Calculated properties

| Compound | Space group | Method | Remark | Largest spin moment on one atom [μB] |
|---|---|---|---|---|
| NaSmO2 | I41/amd | LDA+U | - | 4.861 |
| Cd2Mn2SeTe3 | P3m1, no. 156 | LDA | not the ground state | 4.205 |